formula & symmetry & system & functional & result \\
\hline
orthorhombic Cd$_3$Mg$_2$S$_4$Se & Imm2 & P substituting for S (P$_\text{S}$) (site 2 of 4), 1/20 substitution & HSE06 hybrid DFT & computed largest eigenvalue gap in the neighborhood of the Fermi level 1.495 eV; computed energy of the lowest unoccupied state relative to the highest occupied state 0.976 eV; total spin moment per cell 1 Bohr magnetons; largest single-site spin moment (m$_{max}$) 0.439 Bohr magnetons \\
tetragonal TiSc$_4$As$_5$ & I4/m & (100) surface, t$_{film}$ = 8.4 Å & GGA-PBEsol & electronic DOS in a window of about ±0.2 eV centered on the Fermi energy 0.412 states/eV per atom \\